Computed values

Q: What does HSE give for Cu<sub>6</sub>Zn<sub>7</sub>Al<sub>4</sub>Se<sub>16</sub> (I-43m)?
A: The computed E<sub>g</sub> (direct) is 1.67 eV.